First-principles data

We ran r²SCAN+rVV10 on a surface Y atom (bonded to 5 O, and to O of the adsorbate; 1.0 Å below the adsorbate-free surface's top heavy atom; one of 3 alike) beside reacted HCOOH (split into CHO2 (on Y) and H (on O)) on clean bixbyite Y₂O₃(111) surface (coverage = 0.52/nm2) (remark: other products may be lower) and found that its shortest Y–O bond is 2.19 Å, its largest bond length d(Y–O) is 2.34 Å and its Y–O(ads) bond length is 2.54 Å.